Simulation summary

According to r²SCAN, dissolved Nb in Mo (space group Im-3m) (remark: this method missed its lab check on differences between solutes) has an activation energy for vacancy-mediated diffusion at equilibrium, referenced to the most stable site of 4.49 eV.
According to r²SCAN, dissolved Al in Nb (space group Im-3m) (remark: this method missed its lab check on differences between solutes) has an activation energy for vacancy-mediated diffusion at equilibrium, referenced to the most stable site of 3.42 eV.
At the RPBE on r²SCAN geometries level, Na in solid solution in Ru (space group #194) (remark: the same calculation in r2SCAN missed its lab check on differences between solutes) shows an activation energy for vacancy-mediated diffusion at equilibrium, referenced to the most stable site of 4.19 eV.
At the r²SCAN level, dissolved Ni in Ta (space group Im-3m) (remark: this method missed its lab check on differences between solutes) shows an activation energy for vacancy-mediated diffusion at equilibrium, referenced to the most stable site of 4.21 eV.
According to r²SCAN, Co in solid solution in Ir (space group #225) (remark: this method missed its lab check on differences between solutes) has an activation energy for vacancy-mediated diffusion at equilibrium, referenced to the most stable site of 4.05 eV.
At the optB86b-vdW on r²SCAN geometries level, Co in solid solution in W (space group #229) (remark: the same calculation in r2SCAN missed its lab check on differences between solutes) shows an activation energy for vacancy-mediated diffusion at equilibrium, referenced to the most stable site of 4.70 eV.
At the PBEsol on r²SCAN geometries level, dissolved Ti in Re (space group P63/mmc) (remark: the same calculation in r2SCAN missed its lab check on differences between solutes) shows an activation energy for vacancy-mediated diffusion at equilibrium, referenced to the most stable site of 4.96 eV.
According to PBEsol on r²SCAN geometries, dissolved Ag in Cu (space group Fm-3m) (remark: the same calculation in r2SCAN missed its lab check on differences between solutes) has an activation energy for vacancy-mediated diffusion at equilibrium, referenced to the most stable site of 1.93 eV.
According to r²SCAN, Ru in solid solution in Rh (space group #225) (remark: this method missed its lab check on differences between solutes) has an activation energy for vacancy-mediated diffusion at equilibrium, referenced to the most stable site of 3.93 eV.
At the r²SCAN level, Ti in solid solution in Zr (space group #194) (remark: this method missed its lab check on differences between solutes) shows an activation energy for vacancy-mediated diffusion at equilibrium, referenced to the most stable site of 3.09 eV.
According to RPBE on r²SCAN geometries, Mo in solid solution in Ti (space group #194) (remark: the same calculation in r2SCAN missed its lab check on differences between solutes; this route is in doubt) has an activation energy for vacancy-mediated diffusion at equilibrium, referenced to the most stable site of 2.35 eV.
At the PBEsol on r²SCAN geometries level, Cu in solid solution in Os (space group #194) (remark: the same calculation in r2SCAN missed its lab check on differences between solutes) shows an activation energy for vacancy-mediated diffusion at equilibrium, referenced to the most stable site of 6.04 eV.